Within r2SCAN+rVV10, SnGe<sub>3</sub>S<sub>4</sub> [No. 6] (for T = 300 K) is found to have a κ-weighted median phonon group velocity for transport along the most conductive direction of 1.7 km/s and a median lifetime of the phonons responsible for heat conduction along the easiest heat-flow direction of 8.6 ps.
TiGeTe6 [C2/m] (at 600 K) was studied in r2SCAN+rVV10, where its κ-weighted median phonon group velocity for transport along the most conductive direction equals 1.4 km/s and its median lifetime of the phonons responsible for heat conduction along the easiest heat-flow direction equals 5.1 ps.
Within r2SCAN+rVV10, FeNbS5 [P21/m] (at 600 K) is found to have a κ-weighted median phonon group velocity for transport along the most conductive direction of 2.1 km/s and a median lifetime of the phonons responsible for heat conduction along the easiest heat-flow direction of 3.8 ps.
Within DFT (r2SCAN), In<sub>2</sub>GeS<sub>4</sub> [No. 62] (for T = 600 K) is found to have a median v<sub>g</sub> (heat carriers, lowest-κ direction) of 1.4 km/s and a median relaxation time τ of the heat carriers in the most thermally resistive direction of 14 ps.
Within r2SCAN+rVV10, SnGeSe2 [Pmn21] (at 300 K) is found to have a median v<sub>g</sub> (heat carriers, lowest-κ direction) of 1.3 km/s and a median relaxation time τ of the heat carriers in the most thermally resistive direction of 28 ps.
Within DFT (r2SCAN), SrRuSbO<sub>6</sub> [No. 149] (for T = 300 K) is found to have a median v<sub>g</sub> (heat carriers, lowest-κ direction) of 1.7 km/s and a median relaxation time τ of the heat carriers in the most thermally resistive direction of 13 ps.
YbBi<sub>2</sub>O<sub>4</sub>Br [No. 123] (for T = 300 K) was studied in DFT (r2SCAN), where its κ-weighted median phonon group velocity for transport along the most conductive direction equals 1.9 km/s and its median lifetime of the phonons responsible for heat conduction along the easiest heat-flow direction equals 14 ps.
CrAsSe<sub>4</sub> [No. 12] (for T = 300 K) was studied in r2SCAN+rVV10, where its median v<sub>g</sub> (heat carriers, lowest-κ direction) equals 1.1 km/s and its median relaxation time τ of the heat carriers in the most thermally resistive direction equals 28 ps.
Within DFT (r2SCAN), CuRuF<sub>6</sub> [No. 2] (for T = 600 K) is found to have a median v<sub>g</sub> (heat carriers, lowest-κ direction) of 1.4 km/s and a median relaxation time τ of the heat carriers in the most thermally resistive direction of 2.7 ps.
KMnAs [No. 129] (for T = 300 K) was studied in r2SCAN+rVV10, where its κ-weighted median phonon group velocity for transport along the most conductive direction equals 1.7 km/s and its median lifetime of the phonons responsible for heat conduction along the easiest heat-flow direction equals 9.9 ps.
Within DFT (r2SCAN), LaAgOTe [No. 129] (for T = 300 K) is found to have a median v<sub>g</sub> (heat carriers, lowest-κ direction) of 2.0 km/s and a median relaxation time τ of the heat carriers in the most thermally resistive direction of 14 ps.
Within r2SCAN+rVV10, Pd<sub>2</sub>SnO<sub>6</sub> [No. 12] (for T = 600 K) is found to have a κ-weighted median phonon group velocity for transport along the most conductive direction of 3.7 km/s and a median lifetime of the phonons responsible for heat conduction along the easiest heat-flow direction of 6.1 ps.
Within DFT (r2SCAN), CaPtIrO6 [P-31c] (at 600 K) is found to have a κ-weighted median phonon group velocity for transport along the most conductive direction of 2.1 km/s and a median lifetime of the phonons responsible for heat conduction along the easiest heat-flow direction of 6.4 ps.
Within r2SCAN+rVV10, platinum disulfide [No. 166] (for T = 600 K) is found to have a median v<sub>g</sub> (heat carriers, lowest-κ direction) of 0.88 km/s and a median relaxation time τ of the heat carriers in the most thermally resistive direction of 32 ps.
Within DFT (r2SCAN), Ag<sub>2</sub>CdO<sub>4</sub> [No. 141] (for T = 600 K) is found to have a median v<sub>g</sub> (heat carriers, lowest-κ direction) of 1.3 km/s and a median relaxation time τ of the heat carriers in the most thermally resistive direction of 22 ps.
Te<sub>4</sub>O<sub>9</sub> [No. 148] (for T = 300 K) was studied in r2SCAN+rVV10, where its median v<sub>g</sub> (heat carriers, lowest-κ direction) equals 1.4 km/s and its median relaxation time τ of the heat carriers in the most thermally resistive direction equals 22 ps.
In4Se3 [Pnnm] (at 300 K) was studied in r2SCAN+rVV10, where its median v<sub>g</sub> (heat carriers, lowest-κ direction) equals 1.1 km/s and its median relaxation time τ of the heat carriers in the most thermally resistive direction equals 19 ps.
MgHgS<sub>2</sub> [No. 8] (for T = 300 K) was studied in DFT (r2SCAN), where its κ-weighted median phonon group velocity for transport along the most conductive direction equals 2.1 km/s and its median lifetime of the phonons responsible for heat conduction along the easiest heat-flow direction equals 2.9 ps.
KNaSi<sub>2</sub>O<sub>5</sub> [No. 14] (for T = 600 K) was studied in DFT (r2SCAN), where its κ-weighted median phonon group velocity for transport along the most conductive direction equals 2.4 km/s and its median lifetime of the phonons responsible for heat conduction along the easiest heat-flow direction equals 0.39 ps.
Within DFT (r2SCAN), BaBiBO4 [P21/m] (at 600 K) is found to have a median v<sub>g</sub> (heat carriers, lowest-κ direction) of 1.0 km/s and a median relaxation time τ of the heat carriers in the most thermally resistive direction of 3.0 ps.
Within DFT (r2SCAN), Ca2Zn2P3 [C2/m] (at 300 K) is found to have a κ-weighted median phonon group velocity for transport along the most conductive direction of 2.0 km/s and a median lifetime of the phonons responsible for heat conduction along the easiest heat-flow direction of 6.7 ps.
Within r2SCAN+U, Y<sub>2</sub>FeO<sub>5</sub> [No. 62] (for T = 300 K) is found to have a median v<sub>g</sub> (heat carriers, lowest-κ direction) of 3.2 km/s and a median relaxation time τ of the heat carriers in the most thermally resistive direction of 17 ps.
palladium disulfide [No. 12] (for T = 600 K) was studied in r2SCAN+rVV10, where its κ-weighted median phonon group velocity for transport along the most conductive direction equals 2.5 km/s and its median lifetime of the phonons responsible for heat conduction along the easiest heat-flow direction equals 5.2 ps.
Within DFT (r2SCAN), Li<sub>5</sub>TaO<sub>5</sub> [No. 12] (for T = 300 K) is found to have a median v<sub>g</sub> (heat carriers, lowest-κ direction) of 2.4 km/s and a median relaxation time τ of the heat carriers in the most thermally resistive direction of 8.7 ps.
W<sub>2</sub>Se<sub>3</sub>S [No. 187] (for T = 600 K) was studied in r2SCAN+rVV10, where its κ-weighted median phonon group velocity for transport along the most conductive direction equals 2.3 km/s and its median lifetime of the phonons responsible for heat conduction along the easiest heat-flow direction equals 29 ps.
BaAu<sub>2</sub>SiSe<sub>4</sub> [No. 23] (for T = 300 K) was studied in r2SCAN+rVV10, where its median v<sub>g</sub> (heat carriers, lowest-κ direction) equals 0.81 km/s and its median relaxation time τ of the heat carriers in the most thermally resistive direction equals 11 ps.
K2Y4Cu4Se9 [C2/m] (at 300 K) was studied in DFT (r2SCAN), where its κ-weighted median phonon group velocity for transport along the most conductive direction equals 1.6 km/s and its median lifetime of the phonons responsible for heat conduction along the easiest heat-flow direction equals 8.7 ps.
germanium phosphide [No. 160] (for T = 600 K) was studied in r2SCAN+rVV10, where its κ-weighted median phonon group velocity for transport along the most conductive direction equals 2.4 km/s and its median lifetime of the phonons responsible for heat conduction along the easiest heat-flow direction equals 23 ps.
Within r2SCAN+rVV10, Bi<sub>2</sub>SeS<sub>2</sub> [No. 166] (for T = 300 K) is found to have a κ-weighted median phonon group velocity for transport along the most conductive direction of 1.4 km/s and a median lifetime of the phonons responsible for heat conduction along the easiest heat-flow direction of 15 ps.
BaPtF [No. 166] (for T = 300 K) was studied in DFT (r2SCAN), where its κ-weighted median phonon group velocity for transport along the most conductive direction equals 1.4 km/s and its median lifetime of the phonons responsible for heat conduction along the easiest heat-flow direction equals 21 ps.
SrTeO4 [Pbcn] (at 300 K) was studied in DFT (r2SCAN), where its median v<sub>g</sub> (heat carriers, lowest-κ direction) equals 1.4 km/s and its median relaxation time τ of the heat carriers in the most thermally resistive direction equals 14 ps.
Ge2TeSe [R3m] (at 600 K) was studied in r2SCAN+rVV10, where its median v<sub>g</sub> (heat carriers, lowest-κ direction) equals 0.88 km/s and its median relaxation time τ of the heat carriers in the most thermally resistive direction equals 6.9 ps.